Sc2MnFeAu8 (I4/mmm) by DFT (LDA) (remark: doubtful: it includes the strain energy of another functional's geometry) => formation energy referenced to the P4/mmm phases of ScMnAu4 and ScFeAu4 1.959 meV/atom